r2SCAN gives Mn₂BiSe [C2/m] a volume per atom of 22.4 Å^3/atom. vdW-DF2 gives Mg₂Al₂Te₄Se [P3̄m1] (-1% uniaxial strain along [1-100]) a volume per atom of 31.2 Å^3/atom.